Computed values

With vdW-DF2, we obtain for the (11$\bar{2}$0) facet of trigonal AgCu$_{4}$Al$_{3}$ [#156] (6.8 Å slab) a density of electronic states g(E) within roughly 0.2 eV on either side of the Fermi level of 0.325 states/eV per atom.
With BEEF-vdW, we obtain for hexagonal Ti$_{4}$NiGaN$_{2}$ [#187] a density of electronic states g(E) within roughly 0.2 eV on either side of the Fermi level of 0.738 states/eV per atom.
With DFT-PBEsol, we obtain for the (11-20) surface of IrRhCoNi [R3m] (6.6 Å film) a density of electronic states g(E) within roughly 0.2 eV on either side of the Fermi level of 1.619 states/eV per atom, a near-E$_{F}$ spin polarization of -26.21 % and a highest spin moment of any atom of 1.911 Bohr magnetons.
With WC, we obtain for the (10$\bar{1}$0) facet of rhombohedral Au$_{3}$Cu [#166] (8.2 Å slab) a density of electronic states g(E) within roughly 0.2 eV on either side of the Fermi level of 0.293 states/eV per atom.
With DFT-PBEsol, we obtain for tetragonal Co$_{4}$Pt$_{3}$Pd$_{2}$Ni [#123] a density of electronic states g(E) within roughly 0.2 eV on either side of the Fermi level of 1.108 states/eV per atom, a near-E$_{F}$ spin polarization of -63.41 %, a G$_{VRH}$ of 114.8 GPa, a Young's modulus (Voigt–Reuss–Hill average) of 296.1 GPa, a second-order elastic constant C$_{11}$ of 436.5 GPa and a second-order elastic constant C$_{12}$ of 108.5 GPa.
With DFT-PBEsol, we obtain for the (100) facet of tetragonal Sr$_{2}$SnSb$_{2}$ [#127] (8.2 Å slab) a density of electronic states g(E) within roughly 0.2 eV on either side of the Fermi level of 0.497 states/eV per atom.
Calculations on the (311) facet of cubic Po [#221] (5.0 Å slab) with optPBE-vdW yield a density of electronic states g(E) within roughly 0.2 eV on either side of the Fermi level of 0.719 states/eV per atom.
Calculations on the (001) facet of tetragonal Pt$_{2}$Cu [#139] (5.6 Å slab) with LDA+SOC yield a density of electronic states g(E) within roughly 0.2 eV on either side of the Fermi level of 1.692 states/eV per atom.